Compound, Symmetry, Theory, Density of states within about 0.4 eV of the Fermi level [states/eV per atom]
ordered ScSe0.25S0.75, Pm-3m, SCAN, 0.489